Computed values

[r2SCAN] V₄GeC₂ (Cmcm, orthorhombic): vanadium 3d occupation number per atom = 3.9, occupied V 3d band center relative to the Fermi level = -2.70 eV, germanium 4s occupation number per atom = 1.4, occupied Ge 4s band center relative to the Fermi level = -9.90 eV, germanium 4p occupation number per atom = 3.1, occupied Ge 4p band center relative to the Fermi level = -3.94 eV
[r2SCAN+rVV10] C13H13F2IN2 (P-1): carbon 2p occupation number per atom = 2.8, occupied C 2p band centre relative to the VBM = -5.39 eV, hydrogen 1s occupation number per atom = 0.7, occupied H 1s band centre relative to the VBM = -5.92 eV, nitrogen 2p occupation number per atom = 3.3, occupied N 2p band centre relative to the VBM = -4.18 eV
[r2SCAN+rVV10] Na2ZrTe2Se (C2/m): zirconium 4d occupation number per atom = 2.6, tellurium 5s occupation number per atom = 1.8, occupied Te 5s band centre relative to the VBM = -10.40 eV, tellurium 5p occupation number per atom = 4.8, occupied Te 5p band centre relative to the VBM = -1.89 eV, selenium 4p occupation number per atom = 4.8
[r2SCAN+U] Mn₃La₂SrO₉ (P-3c1, trigonal): oxygen 2p occupation number per atom = 5.0, occupied O 2p band center relative to the Fermi level = -3.81 eV
[r2SCAN+rVV10] C13H16N2O5 (P-1): nitrogen 2p occupation number per atom = 2.8, occupied N 2p band centre relative to the VBM = -6.75 eV
[r2SCAN+rVV10] N₂H₈InF₅ (C2/c, monoclinic): indium 5p occupation number per atom = 0.5, occupied In 5p band centre relative to the VBM = -2.04 eV, fluorine 2p occupation number per atom = 5.7, occupied F 2p band centre relative to the VBM = -0.98 eV
[r2SCAN+rVV10] BiN₉ (P-1, triclinic): bismuth 6s occupation number per atom = 1.9, occupied Bi 6s band centre relative to the VBM = -9.35 eV, bismuth 6p occupation number per atom = 1.6, occupied Bi 6p band centre relative to the VBM = -5.11 eV, nitrogen 2p occupation number per atom = 3.2, occupied N 2p band centre relative to the VBM = -4.75 eV
[r2SCAN] CoZn (P4/nmm): cobalt 3d occupation number per atom = 7.8, occupied Co 3d band center relative to the Fermi level = -2.87 eV, zinc 3d occupation number per atom = 10, occupied Zn 3d band center relative to the Fermi level = -7.79 eV